First-principles data

Calculations on In₄CuAu [I422, tetragonal] with DFT (r2SCAN) yield a ρ of 9.545 g cm⁻³, a mean distance to the closest neighbouring atom of 2.830 Å, a lattice constant a of 6.848 Å, a c-axis length of 5.341 Å and an average of the 10 shortest interatomic distances from the Au site of 2.862 Å.

With DFT (r2SCAN), we obtain for Nb₄TiCN₄ [P3m1, trigonal] a ρ of 7.519 g cm⁻³, a mean distance to the closest neighbouring atom of 2.204 Å, a lattice constant a of 2.964 Å, a c-axis length of 14.15 Å and an average of the 6 shortest interatomic distances from the Ti site of 2.176 Å.

Calculations on NbTaAu₂Ag₄Se₈ [P4̄m2, tetragonal] with DFT (r2SCAN) yield a ρ of 6.130 g cm⁻³, a mean distance to the closest neighbouring atom of 2.532 Å, a lattice constant a of 8.832 Å, a c-axis length of 6.012 Å and an average nearest-neighbor distance around Se (CN = 4) of 2.582 Å.

With DFT-PBEsol, we obtain for K₂SrSiS₃Se [P1, triclinic] a ρ of 2.973 g cm⁻³, a mean distance to the closest neighbouring atom of 2.494 Å, a lattice constant a of 6.202 Å, a lattice parameter b of 6.305 Å, a c-axis length of 6.345 Å and an average of the 5 shortest interatomic distances from the K site of 3.187 Å.